DFT results

missing oxygen atom with 2 added hydrogen atoms near the interface of o-Hf<sub>0.5</sub>Zr<sub>0.5</sub>O<sub>2</sub>(100) on a-SiO<sub>2</sub>, 1.8 Å beyond interface 1, inside orthorhombic Hf<sub>0.5</sub>Zr<sub>0.5</sub>O<sub>2</sub> / HISS (remark: one site in one model; a metastable level in HSE06; a nearby site is lower; a lower state of another sort isn't counted; the same calculation in HSE06 missed its lab check) / (+2/+1) charge transition level above the VBM of orthorhombic Hf<sub>0.5</sub>Zr<sub>0.5</sub>O<sub>2</sub> 5.32 eV
an O vacancy near the interface of orthorhombic Hf0.5Zr0.5O2(100) on amorphous Al2O3, 1.0 Å into the amorphous Al2O3 from interface 2, at a site bonded to 2 Al + 1 Zr / HISS (remark: one site in one model; a lower structure may be missing; the same calculation in HSE06 missed its lab check) / (+2/+1) charge transition level above the VBM of orthorhombic Hf<sub>0.5</sub>Zr<sub>0.5</sub>O<sub>2</sub> 4.02 eV